First-principles data

compound  space group  case  theory  average nearest-neighbor distance ⟨d$_{NN}$⟩ [Å]  film thickness t from the outermost nuclear positions [Å]  min. internuclear distance [Å]
KBiSSe  R3m  (11-20) surface, 4.2 Å film  HSE  2.698  2.325  2.513
Ag5F3Br2  C2/m  (100) surface, 10.3 Å film  GGA-PBEsol  2.407  8.616  2.266
Ir$_4$LaGe$_6$ (0 0 1)  I$\bar{4}$2m  t$_{film}$ = 8.9 Å  r²SCAN  2.504  8.309  2.402
ScTiNi2  P4/mmm  (110) surface, 4.3 Å film  r²SCAN  2.386  2.356  2.310